DFT results

gas-phase dissociative electron attachment e⁻ + tBuCOOH → (CH3)3CCO⁻ + OH, parent molecule: pivalic acid by r2SCAN-D4//ωB97X-D3(BJ) (remark: not checked against measurements) → thermodynamic threshold energy at 0 K 4.13 eV
amorphous HfO2 with 6.7 OH per nm², F atom (bonded to 2 Hf of the surface) of reacted ClF3 (split into ClF (with no bond to the surface) and 2 × F (on Hf)), coverage 0.84 per nm² by r2SCAN ΔSCF on r2SCAN+rVV10 geometries (remark: not checked against measurements; one small patch, and a learned potential made the glass; other products may be lower) → F 1s XPS chemical shift from gas-phase ClF3 (reference averaged over its chemically distinct F atoms bonded to Cl) -4.25 eV, initial-state part of the F 1s shift (relative to F bonded to Cl in gaseous ClF3, the mean over its unlike such atoms) -2.92 eV, final-state (screening) part of the F 1s shift (relative to F bonded to Cl in gaseous ClF3, the mean over its unlike such atoms) -1.33 eV
low-density a-InGaZnO4 model with ρ = 5.53 g·cm⁻³, O atom (bonded to 1 In and 2 Ga; to 1 In and 3 Ga without the defect; 3.57 Å from the defect) at interstitial H (charge -1; as H on metal; nearest metals In at 1.9 Å, In at 2.3 Å, Ga at 3.2 Å, In at 3.2 Å and In at 3.3 Å) by HSE06 on r2SCAN geometries (remark: such values missed their lab check; a learned potential made the glass; usually not the lowest form at this charge; the sign means little, as η is near 1) → C_Q (e²qQ/h) of ¹⁷O 4.08 MHz
wurtzite Ga0.75Sc0.25N containing 4.17 at.% lutetium relative to total cations, no applied stress, one SQS realization with cell contents Ga34Sc12Lu2N48 by r2SCAN+rVV10 → V per cation 24.38 Å3, c/a ratio 1.580, internal parameter u averaged over the cell 0.3853
methyl-functionalized amorphous SiO2 (model of SiOCH) with 2.8 Si-CH3/nm² and 1.4 OH/nm², reaction [C4H12NSi]* + Ru(cymene)(chd) → [C4H12NSi]Ru(cymene)* + chd (Ru(cymene)(chd) = (1,3-cyclohexadiene)(p-cymene)ruthenium) at a full inhibitor layer of bis(dimethylamino)dimethylsilane (bound by SiMe2(NMe2)2 + H* → SiC4H12N* + C2H7N; 0.7 per nm²), 1.45 nm² supercell by rev-vdW-DF2//r2SCAN+rVV10 (remark: not checked against measurements; from a constrained structure, not a true saddle; one patch of a glass that a learned potential made; the products lie above the transition state; the slab may have a lower form; the top may be a constrained point on the way into the layer) → apparent barrier (transition state vs. separated reactants) 1.55 eV
Ge(001)-(2×1) with all other surface sites capped by H, reaction SiH3* → SiH* + H2(g) (elimination from an adsorbed fragment; the group's H leaves with one of its own H atoms) at the two atoms of one dimer (Ge-SiH3 and Ge-H), 2.56 nm² surface cell by r2SCAN+rVV10 (remark: not checked against measurements) → activation barrier 2.15 eV, reverse activation energy from the adsorbed products 0.18 eV
the reaction AlClI2* → AlI2* + Cl* on Al/Co-terminated CoAl(110) by optB88-vdW//rev-vdW-DF2 (remark: the same calculation in rev-vdW-DF2 missed its lab check) → ETS − E(gas-phase reactant) -2.38 eV
amorphous-phase In2O3, reaction In-O + H2O → In-OH + H-O of one molecule with one In-O bond, for a single typical 2.23 Å bond, target In 6-fold coordinated by O, leaving O 4-fold by In at 101°, 103° and 114° to the bond by rev-vdW-DF2 on r2SCAN+rVV10 geometries (remark: not checked against measurements; a learned potential made the glass; other bonds change too; the search is unsure in glasses with a metal; includes a lasting rearrangement of the glass) → encounter complex energy relative to the infinitely separated molecule and glass 0.52 eV
gaseous Hf(NEtMe)2, name: bis(ethylmethylamido)hafnium by binary-encounter-Bethe (BEB) theory on Hartree-Fock orbitals with an ωB97M-V threshold (remark: not checked against measurements; Hartree-Fock's electronic state may differ from DFT's) → total ionization cross section at an incident electron energy of 8 eV 1.26 Å², total ionization cross section at an incident electron energy of 10 eV 2.52 Å², total ionization cross section at an incident electron energy of 12 eV 3.91 Å², total ionization cross section at an incident electron energy of 15 eV 6.28 Å², total ionization cross section at an incident electron energy of 20 eV 11.6 Å², total ionization cross section at an incident electron energy of 30 eV 19.2 Å²
AlMe2Cl adsorbed on GaN(10-10), with one OH on each top Ga and one H on each top N, coverage 1.01 × 10¹⁴ cm⁻², molecular state by r2SCAN+rVV10 (remark: not checked against measurements; counts from the monomer, though the vapour can be largely dimers) → adsorbate binding energy Eb (more negative = stronger binding) -1.95 eV
the reaction Hacac* → acac* + H* on Al/Sc-terminated Al3Sc(111), Hacac: acetylacetone (enol), acac: acetylacetonate by harmonic transition-state theory on r2SCAN+rVV10//rev-vdW-DF2 (remark: the same calculation in rev-vdW-DF2 missed its lab check on barriers) → lg(k_fwd/s⁻¹) at 200 °C 9.3, lg(k_fwd/s⁻¹) at 300 °C 9.8, lg(k_fwd/s⁻¹) at 400 °C 10.2, log10 of the reverse reaction rate per site in s⁻¹ at unit coverages and 300 °C -2.2, base-10 logarithm of the reactive sticking coefficient at 300 °C 0.0
TiSi2(001) (Strukturbericht C54, clean surface), surface Si atom (bonded to H, Si and 4 Ti; level with the adsorbate-free surface's top heavy atom) beside reacted AsH3 (split into AsH2 (on Si and Ti) and H (on Si and Ti)), coverage = 0.64/nm2 by PBEsol ΔSCF on r2SCAN+rVV10 geometries (remark: its lab check passed, but had no case like this; the thin slab distorts; the surface is metastable, as it has a lower form; other products may be lower) → Si 2p3/2 XPS peak position on a Fermi-referenced binding-energy scale calibrated with one measured line 99.60 eV, ΔEB(Si 2p3/2) relative to the substrate line 0.44 eV
β-Ga2O3, Fe_Ga, Ga site with O coordination number 6 and average bond distance 2.00 Å, supercell moment 5 μB for charge 0, 4 μB for charge -1 by HISS (remark: this level is far from its measurements; such values missed their lab check) → classical (Franck-Condon) emission energy for radiative electron capture at charge 0 0.28 eV, vertical optical ionization energy, electron to the conduction band, initial charge state -1 2.38 eV
amorphous indium gallium zinc oxide with an atomic ratio of In:Ga:Zn = 1:2:1, O atom (bonded to 1 In and 3 Zn; 3.40 Å from the defect) at interstitial H (charge +1; as a hydroxyl; nearest metals Ga at 2.5 Å, Ga at 2.5 Å, In at 2.6 Å, Ga at 2.9 Å and Ga at 3.3 Å) by r²SCAN (remark: not checked against measurements; a learned potential made the glass; without the cell's charged background, about 0.2 eV higher per unit of positive charge; with the core hole its sign may differ) → O 1s BE shift (initial state only) vs. mean O BE of the defect-free film -0.21 eV, initial-state chemical shift of the O 1s XPS binding energy from the same atom's defect-free value 0.39 eV
amorphous indium gallium zinc oxide with an atomic ratio of In:Ga:Zn = 1:1:2, In atom (bonded to 5 O; to 6 O without the defect; 2.46 Å from the defect) at an O vacancy holding one H (charge +1; as H on metal; the missing O was bonded to 2 In and 2 Zn; nearest metals Zn at 1.9 Å, In at 2.1 Å, In at 2.5 Å, Zn at 3.0 Å and Ga at 3.4 Å) by r²SCAN (remark: such values missed their lab check, which had only other elements; a learned potential made the glass) → ¹¹⁵In C_Q -250 MHz, quadrupolar asymmetry 0.81
non-crystalline HfO2 on top of a single MoS2 monolayer, O atom (bonded to 1 H at 0.98 Å and 2 Hf at 2.11 to 2.12 Å; bonded to the added H; 6.4 Å into the amorphous HfO2 from the interface) at interstitial H (charge +1; 5.9 Å into the amorphous HfO2 from the interface) in a stack by r2SCAN ΔSCF on HSE06+D3(BJ) geometries (remark: atoms' shifts narrowly missed their lab check; one small model of the interface) → oxygen 1s binding energy minus its average over the interior of the amorphous HfO2 lacking the defect 1.67 eV
CH2CH(ads) → C2H2(ads) + H(ads) on the Rh(211) surface by optB88-vdW//rev-vdW-DF2 (remark: the same calculation in rev-vdW-DF2 missed its lab check) → forward barrier Ea,fwd, referenced to the adsorbed reactant 0.54 eV
amorphous indium gallium zinc oxide with an atomic ratio of In:Ga:Zn = 4:1:1, O atom (bonded to 4 In; 3.32 Å from the defect) at interstitial H (charge +1; as a hydroxyl; nearest metals Ga at 2.4 Å, In at 2.6 Å, In at 2.6 Å, In at 2.9 Å and Ga at 3.2 Å) by r²SCAN (remark: not checked against measurements; a learned potential made the glass; without the cell's charged background, about 0.2 eV higher per unit of positive charge; with the core hole its sign may differ) → O 1s BE shift (initial state only) vs. mean O BE of the defect-free film 0.84 eV, initial-state chemical shift of the O 1s XPS binding energy from the same atom's defect-free value 0.23 eV
Ti-alloyed polar Pca2₁ ZrO2 with Ti on 25% of cation sites, no applied stress, one SQS realization with cell contents Zr24Ti8O64 by GGA-PBEsol (remark: not checked against measurements) → direction-averaged optical permittivity 6.04
(Mg, O)-codoped zb-AlN (Mg on 2.08% of cation sites, O on 2.08% of anion sites), no applied stress, one SQS realization with cell contents Al47MgN47O by GGA-PBEsol (remark: not checked against measurements) → lattice parameter a 4.381 angstrom
aqueous conversion of [WO(OH)4(H2O)]⁻ (distorted octahedral, doublet) to [WO(OH)4]⁻ (square pyramidal, doublet), equation balanced using liquid H2O by LC-ωPBE-D3(BJ)/SMD//B3LYP-D4 with no outer waters (remark: not checked against measurements) → standard Gibbs energy change at 25 °C -19.0 kJ/mol
CHC adlayer on the Mo/N-terminated β-Mo2N(001) surface, surface cell area 1.08 nm² by optB88-vdW//rev-vdW-DF2 (remark: not checked against measurements; the surface itself rearranges; a forced packing, past saturation) → mean reaction energy per adsorbate for forming the adlayer from CH4(g) and H2(g), at 13.0 nm⁻² 3.76 eV
the aqueous reaction H2O + Ge(GeH3)4 → GeH4 + Ge(OH)(GeH3)3, undissociated molecules at 1 mol/L in pure water, no explicit solvent by LC-ωPBE-D3(BJ)/SMD//B3LYP-D4 (remark: checked against only a few measurements) → free-energy change ΔG from reactants to products at 25 °C 29.0 kJ/mol
aqueous oxidation of the Si-Sb bond of SiH2(OH)-SbH2 (a cluster model of antimony-doped silicon) by H2O2, 3 more waters included explicitly, 1 mol dm⁻³ etchant, oxidation proceeds stepwise by r2SCAN-D4/SMD//B3LYP-D4 (remark: this method missed its lab check; the change with temperature is unreliable) → log10 of the per-bond transition state theory rate in s⁻¹ at 80 °C in 1 M etchant 0.7
I-covered Ag(111) at a coverage of 1.2 I atoms/nm², starting from the clean surface, reaction HI(g) → I(surface) + 1/2 H2(g), 0.86 nm² surface cell by r2SCAN+rVV10 (remark: this method missed its lab check) → average reaction energy from zero to this coverage -1.79 eV
hydrolytic Si–Ge cleavage facilitated by aqueous ethylenediamine in a SiH2(GeH3)-GeH3 cluster representing SiGe, 3 additional explicit water molecules, 1 M etchant, associative mechanism by ωB97M-V/SMD//B3LYP-D4 (remark: this method missed its lab check; ωB97M-V's barriers for Ge and SiGe are far above those from measured etch rates) → gas-phase electronic term ΔE‡_gas of the Gibbs energy of activation at 25 °C -3.1 kJ/mol, solvation contribution to the Gibbs free energy of activation (implicit solvent, 25 °C) 16.0 kJ/mol, zero-point correction to the Gibbs free energy barrier at 25 °C 3.5 kJ/mol, thermal enthalpy term in the activation free energy at 25 °C 0.5 kJ/mol, −TΔ‡S (25 °C) 52.6 kJ/mol
dissociative electron attachment to gas-phase FeCl2(CO)4 producing FeCl2(CO)3⁻ and CO by B2GP-PLYP-D3(BJ)//ωB97X-D3(BJ) (remark: not checked against measurements; spin-contaminated) → thermodynamic threshold energy at 0 K -1.94 eV
TiBr2 in P-3m1 by rev-vdW-DF2 (remark: has imaginary modes; open d shells are described poorly without a U) → nearest Br–Ti separation 2.622 angstrom
gas-phase reaction Al(CH3CH(CH3)O)(CH3)2 + Si(OCH3)(OSiH3)3 → Al(OSi(OSiH3)3)(CH3)2 + CH3CH(CH3)OCH3, second reactant: a molecular model of a methoxy group; surface modeled: silica by PW6B95-D3(BJ)//ωB97X-D3(BJ) (remark: not checked against measurements) → H(TS) − H(separated reactants) at 298 K on the singlet (S = 0) surface 104.6 kJ/mol
[In(HPO4)(H2O)5]⁺(aq), octahedral, singlet, ligand bound by 1 phosphoryl O, protonated at phosphoryl O; ligand, in any protonation state: phosphate by B3LYP-D4/C-PCM with no outer waters → bond length from In to the ligand's phosphoryl O 2.101 Å, shortest In–OH2 bond length 2.213 angstrom, length of the longest indium–water bond 2.224 angstrom
t-Hf0.5Zr0.5O2 (101) slab in vacuum (P42/nmc, 6 cation layers), indexed with a = 3.6 Å, b = 3.6 Å, c = 5.2 Å, alternating Hf/Zr layers, coverage of 2 H2O per 45 Å² surface cell on each side by one-shot HSE06 on r2SCAN+rVV10 orbitals and geometries (remark: the same calculation in r2SCAN+rVV10 missed its lab check) → specific surface energy (mean of both faces, relative to the crystal and free H2O at 0 K) 0.27 J/m2, [E(slab + n H2O) − E(bare slab) − n E(H2O)]/n -1.270 eV
amorphous Al2O3 with 7.2 OH per nm², reaction OH* + HCOOH → O2CH* + H2O, 1.11 nm² cell by rev-vdW-DF2//r2SCAN+rVV10 (remark: not checked against measurements; one patch of a glass that a learned potential made; the slab has a lower form) → reaction energy to the adsorbed products, relative to the separated reactants -1.11 eV